C$_{14}$H$_{11}$LiO$_{4}$ [P$\bar{1}$, No. 2] by r2SCAN+rVV10 shifted to the HSE06 gap => refractive index at 589 nm (at 38° from b) 1.49, refractive index at 589 nm (at 38° from a) 1.92, refractive index at 589 nm (at 52° from c) 1.98